First-principles data

Calculations on the reaction N2H4(g) → NH2* + NH2* (dissociative adsorption; NH2 goes to the Al adatom and NH2 to the Al rest atom) at an adatom and the nearest rest atom (bare Al and bare Al) on clean AlN(0001)-2×2 with Al adatoms (1.00 nm² cell) with transition-state theory on rev-vdW-DF2//r2SCAN+rVV10 (remark: r2SCAN+rVV10 missed its lab check on barriers; an electron probably moves on adsorption; the surface has already gained unpaired spins) yield a log10(k/s⁻¹) from the adsorbed state at 1100 °C of 11.7, a log10(k/s⁻¹) from the adsorbed state at 1350 °C of 12.0 and a log10(k/s⁻¹) from the adsorbed state at 1600 °C of 12.3.
Calculations on the reaction N-H* + Zr(MeCp)2Me(OMe) → N-Zr(MeCp)2(OMe)* + CH4 (first ligand exchange) on (0001) surface of β-Si3N4 covered with NH2 (6.0 nm⁻²) and NH (6.0 nm⁻²) (1.50 nm² cell) with transition-state theory on rev-vdW-DF2//r2SCAN+rVV10 (remark: r2SCAN+rVV10 missed its lab check on barriers) yield a log10(k/s⁻¹) from the adsorbed state at 100 °C of -7.8, a log10(k/s⁻¹) from the adsorbed state at 200 °C of -3.5, a log10(k/s⁻¹) from the adsorbed state at 300 °C of -0.8 and a log10(k/s⁻¹) from the adsorbed state at 400 °C of 1.2.
Calculations on the etch step (*O)3Si(OH) + HF(g) + NH3(g) → (*O)2SiF(OH) + *OH + NH3(g) (HF breaking the Si-O back bond, with NH3 as the proton's relay) on amorphous SiO2 with 1.4 free OH per nm² (at the Si that starts bonded to O at 1.62, O at 1.64, O at 1.64 and O at 1.66 Å, whose 1.66 Å bond breaks, 1.45 nm² cell) with transition-state theory on rev-vdW-DF2//r2SCAN+rVV10 (remark: r2SCAN+rVV10 missed its lab check on barriers; a higher saddle may lie on the way; one patch of a glass that a learned potential made; one site of one small amorphous model; the barrier may be largely the molecule's release from another site; the saddle may be that of another motion; the surface is metastable, as it has a lower form) yield a log10(k/s⁻¹) for barrier crossing from the adsorbed state at 25 °C of -4.0, a log10(k/s⁻¹) for barrier crossing from the adsorbed state at 250 °C of 3.4 and a log10(k/s⁻¹) for barrier crossing from the adsorbed state at 600 °C of 7.4.
With transition-state theory on rev-vdW-DF2//r2SCAN+rVV10, we obtain for the reaction TiCl3* → TiCl2* + Cl* (further dissociation; following TiCl4 → TiCl3* + Cl*; the grafted Ti is bonded to one N of the surface) on clean (100) surface of TiN (1.16 nm² cell) (remark: not checked against measurements) a log10[k(100 °C)/s⁻¹] of -2.1, a log10[k(200 °C)/s⁻¹] of 1.0, a log10[k(300 °C)/s⁻¹] of 3.1 and a log10[k(400 °C)/s⁻¹] of 4.5.
Calculations on the reaction O-InEt2* + H2O → O-InEt(OH)* + C2H6 (co-reactant's ligand exchange; following O-H* + InEt3 → O-InEt2* + C2H6; the grafted In is bonded to one O and one OH of the surface) on hydroxylated rutile SnO2(110) with 4.7 terminal OH and 4.7 bridging OH per nm² (1.29 nm² cell) with transition-state theory on RPBE//r2SCAN+rVV10 (remark: r2SCAN+rVV10 missed its lab check on barriers; a higher saddle may lie on the way; sensitive to the slab's thickness) yield a log10(k/s⁻¹) from the adsorbed state at 300 °C of 4.3 and a log10(k/s⁻¹) from the adsorbed state at 400 °C of 5.6.
With transition-state theory on rev-vdW-DF2//r2SCAN+rVV10, we obtain for the reaction ZnEt* → Zn* + Et* (further dissociation; following ZnEt2 → ZnEt* + Et*; the grafted Zn is bonded to three Cu of the surface) on clean Cu(111) (0.88 nm² cell) (remark: not checked against measurements; other bonds change too) a log10[k(100 °C)/s⁻¹] of -0.2, a log10[k(200 °C)/s⁻¹] of 2.4, a log10[k(300 °C)/s⁻¹] of 4.1 and a log10[k(400 °C)/s⁻¹] of 5.4.
Calculations on the etch step (*C)2Si(OH)2 + H2O(g) + H2O(g) → (*C)Si(OH)3 + *CH + H2O(g) (H2O breaking the Si-C back bond, with a second H2O as the proton's relay; once the site has reacted with 1 H2O) on 4H-SiC(0001) surface with each topmost Si atom terminated by one H atom (0.98 nm² cell) with transition-state theory on HSE06-D3(BJ)//r2SCAN+rVV10 (remark: r2SCAN+rVV10 missed its lab check on barriers; a higher saddle may lie on the way; on the hexagonally stacked one of this polytype's two terraces) yield a log10(k/s⁻¹) for barrier crossing from the adsorbed state at 25 °C of -37.0, a log10(k/s⁻¹) for barrier crossing from the adsorbed state at 250 °C of -16.7 and a log10(k/s⁻¹) for barrier crossing from the adsorbed state at 600 °C of -6.0.
With transition-state theory on HSE06-D3(BJ)//r2SCAN+rVV10 with a CCSD(T) cluster correction, we obtain for the etch step (*Ge)SiHCl2 → *GeH + SiCl2(g) (SiCl2 leaving) on Ge(111) surface with each topmost Ge atom bonded to one H atom (1.25 nm² cell) (remark: r2SCAN+rVV10 missed its lab check on barriers) a barrier-crossing rate constant at 25 °C, expressed as log10(k/s⁻¹) of -25.2, a barrier-crossing rate constant at 250 °C, expressed as log10(k/s⁻¹) of -8.7 and a barrier-crossing rate constant at 600 °C, expressed as log10(k/s⁻¹) of 0.0.